C4H8N10O8 (P-1, triclinic), +3% biaxial strain in the (001) plane, other dimensions held by rVV10 (remark: doubtful) => reciprocal of the direction-averaged inverse hole effective mass 6.309 m_e